First-principles data

Q: What does HSEsol give for a (110)-oriented surface of monoclinic barium zirconium oxide (Ba2Zr3O8) (C2/m) (11.5 Å thin film)?
A: The E_vac − E_VBM is 6.04 eV.